compound; space group; theory; optical dielectric constant (real part, 633 nm); optical dielectric constant (imaginary part, 633 nm)
GaMg2BaGe; I4mm; r²SCAN; -0.42; 17
Zn3MgSb3; R-3; r²SCAN; 12; 9.6